crystal  space group  method  calculated minimum vertical gap between the valence and conduction bands [eV]  calculated E<sub>g</sub> (with SOC) [eV]  ρ [g/cm3]  signed distance to the hull of all other phases (positive above) [meV/atom]
TiGeO<sub>4</sub>  I-4  HSE06  6.36  6.18  2.39  36